- the reaction RuCl2(CO)3* → RuCl2(CO)2* + CO* on Ru(0001): harmonic transition-state theory on rev-vdW-DF2 (remark: this method missed its lab check on barriers; it probably has a faster way to split; further bonds break past the saddle) log10 k_fwd (s⁻¹) at 200 °C 10.5, log10 k_fwd (s⁻¹) at 300 °C 10.9, log10 k_fwd (s⁻¹) at 400 °C 11.1, log10(k_rev/s⁻¹) at 300 °C, per site at unit coverages 5.6, log₁₀ of the surface reaction probability per collision from the gas phase at 300 °C 0.0
- *AlH(CH3)2I → *AlH(CH3)2 + *I on Al3Ta(110) (Al-terminated): harmonic transition-state theory on rev-vdW-DF2 (remark: this method missed its lab check on barriers; the barrier may be too low, as DFT didn't follow the whole path) log10 k_fwd (s⁻¹) at 200 °C 7.8, log10 k_fwd (s⁻¹) at 300 °C 8.5, log10 k_fwd (s⁻¹) at 400 °C 9.0, log10(k_rev/s⁻¹) at 300 °C, per site at unit coverages 6.1